First-principles data

strontium lanthanum gallium oxide Sr$_2$LaGaO$_5$ (Fmmm, #69) | r²SCAN | volume: 14.7 Å³/atom
barium yttrium selenide BaY$_2$Se$_4$ (Cmcm, #63) | r2SCAN+rVV10 (remark: without LO-TO splitting) | highest zone-center phonon: 232 cm-1
InGeTe$_3$ (P-31m, #162) | r²SCAN | rms displacement along one axis (Ge, 0 K): 4.4 pm | rms displacement along one axis (Ge, 300 K): 11.6 pm | rms displacement along one axis (In, 0 K): 4.6 pm | rms displacement along one axis (In, 300 K): 13.9 pm | rms displacement along one axis (Te, 0 K): 4.2 pm | rms displacement along one axis (Te, 300 K): 12.3 pm
ordered Hg$_{0.5}$Cd$_{0.5}$Te (P3m1, #156) | r2SCAN+rVV10 (remark: without LO-TO splitting) | highest zone-center phonon: 144 cm-1
AlAsSe$_3$ (C2/m, #12) | r2SCAN+rVV10 | mean phonon frequency (Al): 291 cm-1 | mean phonon frequency (As): 161 cm-1 | mean phonon frequency (Se): 139 cm-1
lithium niobite (R3m, #160) | r²SCAN | electronic permittivity: 8.16 | ionic permittivity: 6.67 | refractive index: 2.86 | birefringence: 1.312 | reflectance below the gap: 0.232 | electronic polarisability: 6.48 Å³ per formula unit
chalcopyrite copper aluminum sulfide, conduction electrons | r2SCAN + spin-orbit coupling | highest power factor over relaxation time (300 K): 9.6 ×10¹⁰ W/(m K² s) | highest power factor over relaxation time (600 K): 30 ×10¹⁰ W/(m K² s) | highest power factor over relaxation time (900 K): 55 ×10¹⁰ W/(m K² s)
Cu3TaTeSe2S (Cm), at 300 K | r²SCAN | lattice thermal conductivity (a): 4.4 W/(m K) | lattice thermal conductivity (b): 4.5 W/(m K) | lattice thermal conductivity (c): 4.3 W/(m K)
příbramite (copper antimony diselenide) (Pnma, #62), conduction electrons | HSE06 + spin-orbit coupling | Seebeck coefficient at 900 K (doping 1e+18 per cm³): -679 μV/K | Seebeck coefficient at 900 K (doping 1e+19 per cm³): -524 μV/K | Seebeck coefficient at 900 K (doping 1e+20 per cm³): -328 μV/K | Seebeck coefficient at 900 K (doping 1e+21 per cm³): -140 μV/K
RbEu(SO$_4$)$_2$ (C2/c, #15), calculated at 300 K | r²SCAN | lattice thermal conductivity: 1.2 W/(m K) | isotopically pure lattice thermal conductivity: 1.2 W/(m K) | lattice thermal conductivity in 100 nm grains: 1.0 W/(m K) | lattice thermal diffusivity: 0.60 mm²/s | isochoric heat capacity: 1.97 MJ/(m³ K) | heat capacity weighted anharmonic linewidth percent of frequency: 2.8
zinc tungstate (P2$_1$/c, #14), conduction electrons | r2SCAN + spin-orbit coupling (remark: The undoped crystal's own electrons and holes change the coefficient by 10 μV/K or more up to 10¹⁸ per cm³ at 900 K, and the second set's often at heavier doping and lower temperature too. Those values hang on the gap, and on giving electrons and holes the same relaxation time. r2SCAN usually makes a gap too narrow. HSE06 gives these bands a gap of 2.03 eV) | Seebeck coefficient at 600 K (doping 1e+18 per cm³): -591 μV/K | Seebeck coefficient at 600 K (doping 1e+19 per cm³): -394 μV/K | Seebeck coefficient at 600 K (doping 1e+20 per cm³): -205 μV/K | Seebeck coefficient at 600 K (doping 1e+21 per cm³): -49 μV/K
ScCrTeO$_6$ (P-31c, #163) | r2SCAN+U and HSE06 | electronic permittivity: 4.11 | ionic permittivity: 9.56 | refractive index: 2.03 | birefringence: 0.156 | reflectance below the gap: 0.115 | electronic polarisability: 12.2 Å³ per formula unit
terbium cobalt iodide Tb$_7$CoI$_{12}$ (R-3, #148) | r2SCAN+rVV10 | rms displacement at 298 K (Tb, c): 0.109 Å | rms displacement at 298 K (Tb, perpendicular to c): 0.109 Å | rms displacement at 298 K (Co, c): 0.094 Å | rms displacement at 298 K (Co, perpendicular to c): 0.091 Å | rms displacement at 298 K (I, c): 0.140 Å | rms displacement at 298 K (I, perpendicular to c): 0.134 Å
C$_6$H$_4$CdN$_4$S$_2$ (P2$_1$/m, #11) | r2SCAN+rVV10 and r2SCAN | strongest infrared line: 2114 cm-1 | strongest infrared line's intensity: 2398 km/mol | total infrared intensity: 3861 km/mol | highest polar longitudinal frequency: 3192 cm-1
barium cadmium pyrophosphate (P-1, #2), calculated at 300 K | r²SCAN | cubic forces at classical thermal displacements percent of harmonic: 14 | four phonon percent of heat carrying phonons scattering: 15 | tunnelling percent of conductivity: 25
rhombohedral LaGaO3 (R-3c), electrons | HSE06 + spin-orbit coupling | highest power factor over relaxation time (with a coefficient of at least 100 microvolt per K, 300 K): 2.9 ×10¹⁰ W/(m K² s) | highest power factor over relaxation time (with a coefficient of at least 100 microvolt per K, 600 K): 8.3 ×10¹⁰ W/(m K² s) | highest power factor over relaxation time (with a coefficient of at least 100 microvolt per K, 900 K): 24 ×10¹⁰ W/(m K² s)